Calculated properties

* HfSnW₂O₁₀ (Pm, no. 6): rSCAN (remark: doubtful: it includes the strain energy of another functional's geometry) E_mix (ref. SnWO₅ and HfWO₅, both Pm) 13.6 meV atom⁻¹